{"formula": "perovskite SrTiO3 with 3 Ba for Sr in 4 formula units", "case": "lowest arrangement found, (001) film at -1% biaxial strain, space group Pm, pseudocubic axes a ≤ b, single domain at 0 K and fixed strain", "xc": "r²SCAN+rVV10 with PBEsol's Born charges and ε∞", "remark": "this method missed its lab check; functionals give different space groups; for one orientation of the dopants; the cell is polar, so this may be a frozen ferroelectric's response; omits the quantum motion that keeps real SrTiO3 non-polar", "effective dielectric constant perpendicular to the film plane over a ±1 MV/cm field range": 35.3, "induced OOP polarization at 1 MV/cm (dielectrically stiffer sense) [μC/cm2]": 2.84, "out-of-plane Wst at 1 MV/cm (stiffer field polarity) [J/cm³]": 1.41}
{"formula": "perovskite SrHfO3 with 1 Hf for Sr and 1 Sr vacancy in 8 formula units", "case": "lowest arrangement found, stress-free, space group Pmm2, pseudocubic axes a ≤ b ≤ c, single domain at 0 K and fixed strain", "xc": "DFT-PBEsol", "remark": "not checked against measurements", "large-signal εr (E ∥ a, ±1 MV/cm)": 36.9, "P_ind along a at 1 MV/cm [μC/cm2]": 3.18, "ESD at 1 MV/cm along a [J/cm³]": 1.59}
{"formula": "perovskite SrTiO3:Ba (1 Ba_Sr per 8 f.u.)", "case": "stress-free, space group R3m, pseudocubic axes a ≤ b ≤ c, single domain at 0 K and fixed strain", "xc": "r²SCAN+rVV10 with PBEsol's Born charges and ε∞", "remark": "this method missed its lab check; functionals disagree on how polar it is; seems to include a switch that may be irreversible; the cell is polar, so this may be a frozen ferroelectric's response; omits the quantum motion that keeps real SrTiO3 non-polar", "c-axis large-signal dielectric constant κ for a ±1 MV/cm field swing": 253, "P_ind (1 MV/cm, c axis, stiffer polarity) [μC/cm2]": 11.41, "Wst at 1 MV/cm (along c, stiffer sense) [J/cm³]": 4.48, "polarization change ΔP from 0 to 1 MV/cm along the softer of the ±c directions [μC/cm2]": 33.19, "stored energy density at 1 MV/cm along c (softer field polarity) [J/cm³]": 4.80}
{"formula": "Sr2ZrO4 (Ruddlesden-Popper)", "case": "(001) film at -2% biaxial strain, space group Pbca, the ideal Ruddlesden-Popper cell's axes a ≤ b, single domain at 0 K and fixed strain", "xc": "DFT-PBEsol", "remark": "not checked against measurements", "effective dielectric constant perpendicular to the film plane over a ±1 MV/cm field range": 15.1, "change in out-of-plane polarization from 0 to 1 MV/cm [μC/cm2]": 1.25, "out-of-plane energy storage density at 1 MV/cm [J/cm³]": 0.63}
{"formula": "Ba3Ti2O7 (Ruddlesden-Popper)", "case": "stress-free, space group Fmm2, the ideal Ruddlesden-Popper cell's axes a ≤ b, single domain at 0 K and fixed strain", "xc": "DFT-PBEsol", "remark": "the same calculation in r2SCAN+rVV10 missed its lab check; functionals disagree on how polar it is; seems to include a switch that may be irreversible; the cell is polar, so this may be a frozen ferroelectric's response", "εr along b between E = −1 and +1 MV/cm": 213, "polarization change ΔP along b under a field of 1 MV/cm applied in the stiffer sense [μC/cm2]": 4.70, "stored energy density at 1 MV/cm along the b axis for the stiffer field polarity [J/cm³]": 2.15, "electric-field-induced polarisation under 1 MV/cm in the more polarisable sense of the b axis [μC/cm2]": 32.81, "charged energy density for a b-axis field of 1 MV/cm with the dielectrically softer polarity [J/cm³]": 3.01}
{"formula": "rutile TiO2 with 1 Sc for Ti and 1 F for O in 16 formula units", "case": "lowest arrangement found, stress-free, space group Cm, the ideal rutile cell's axes a ≤ b, single domain at 0 K and fixed strain", "xc": "DFT (LDA)", "remark": "the same calculation in r2SCAN+rVV10 missed its lab check; functionals disagree on how polar it is; the cell is polar, so this may be a frozen ferroelectric's response; undoped rutile TiO2 comes out much too soft", "c-axis large-signal dielectric constant κ for a ±1 MV/cm field swing": 243, "P_ind (1 MV/cm, c axis, stiffer polarity) [μC/cm2]": 20.74, "Wst at 1 MV/cm (along c, stiffer sense) [J/cm³]": 8.82, "polarization change ΔP from 0 to 1 MV/cm along the softer of the ±c directions [μC/cm2]": 22.15, "stored energy density at 1 MV/cm along c (softer field polarity) [J/cm³]": 9.39}
{"formula": "rutile TiO2", "case": "(101) film strained 50% of the way to the lattice of RuO2, space group P21/c, the ideal rutile cell's axes, single domain at 0 K and fixed strain", "xc": "r²SCAN+rVV10 with PBEsol's Born charges and ε∞", "remark": "this method missed its lab check; undoped rutile TiO2 comes out much too soft", "effective dielectric constant perpendicular to the film plane over a ±1 MV/cm field range": 258, "change in out-of-plane polarization from 0 to 1 MV/cm [μC/cm2]": 22.78, "out-of-plane energy storage density at 1 MV/cm [J/cm³]": 9.96}
{"formula": "perovskite BaSnO3", "case": "stress-free, space group I4/mcm, pseudocubic axes a ≤ b ≤ c, single domain at 0 K and fixed strain", "xc": "DFT (LDA)", "remark": "not checked against measurements; its symmetry isn't settled", "εr along b between E = −1 and +1 MV/cm": 20.4, "P_ind along b at 1 MV/cm [μC/cm2]": 1.72, "stored energy density U under an electric field of 1 MV/cm along b [J/cm³]": 0.86}
{"formula": "TiO2 in the rutile structure", "case": "(100) film at -3% biaxial strain, space group Pnnm, the ideal rutile cell's axes, single domain at 0 K and fixed strain", "xc": "DFT (LDA)", "remark": "the same calculation in r2SCAN+rVV10 missed its lab check; undoped rutile TiO2 comes out much too soft", "effective dielectric constant perpendicular to the film plane over a ±1 MV/cm field range": 153, "change in out-of-plane polarization from 0 to 1 MV/cm [μC/cm2]": 13.43, "out-of-plane energy storage density at 1 MV/cm [J/cm³]": 6.37}
{"formula": "SnO2 in the rutile structure", "case": "stress-free, space group P42/mnm, the ideal rutile cell's axes a ≤ b, single domain at 0 K and fixed strain", "xc": "r²SCAN+rVV10 with PBEsol's Born charges and ε∞", "remark": "this method missed its lab check", "εr along b between E = −1 and +1 MV/cm": 12.3, "P_ind along b at 1 MV/cm [μC/cm2]": 1.00, "stored energy density U under an electric field of 1 MV/cm along b [J/cm³]": 0.50}
{"formula": "Ruddlesden-Popper Sr5Ti4O13", "case": "(001) film clamped to the lattice of SrVO3, space group Ccce, the ideal Ruddlesden-Popper cell's axes a ≤ b, single domain at 0 K and fixed strain", "xc": "r²SCAN+rVV10 with PBEsol's Born charges and ε∞", "remark": "this method missed its lab check", "effective dielectric constant perpendicular to the film plane over a ±1 MV/cm field range": 69.6, "change in out-of-plane polarization from 0 to 1 MV/cm [μC/cm2]": 6.07, "out-of-plane energy storage density at 1 MV/cm [J/cm³]": 3.01}
{"formula": "perovskite SrTiO3 with 2 Sc for Ti and 1 O vacancy in 4 formula units", "case": "lowest arrangement found, stress-free, space group Cm, pseudocubic axes a ≤ b ≤ c, single domain at 0 K and fixed strain", "xc": "r²SCAN+rVV10 with PBEsol's Born charges and ε∞", "remark": "this method missed its lab check; omits the quantum motion that keeps real SrTiO3 non-polar", "c-axis large-signal dielectric constant κ for a ±1 MV/cm field swing": 28.7, "P_ind (1 MV/cm, c axis, stiffer polarity) [μC/cm2]": 2.44, "Wst at 1 MV/cm (along c, stiffer sense) [J/cm³]": 1.22, "polarization change ΔP from 0 to 1 MV/cm along the softer of the ±c directions [μC/cm2]": 2.46, "stored energy density at 1 MV/cm along c (softer field polarity) [J/cm³]": 1.23}